Calculations on SnCo₂Hf₂Sb (No. 115) with r2SCAN, quasi-harmonic to first order yield a r²SCAN orientation-averaged coefficient of linear thermal expansion at 300 K of 8.1 ppm/K, a linear thermal expansivity α averaged from 300 K to 1000 K using the r2SCAN meta-GGA of 8.2 ppm/K, a r2SCAN-calculated mean Grüneisen constant at 300 K of 1.55 and a r2SCAN thermal pressure coefficient at 300 K of 3.35 MPa/K.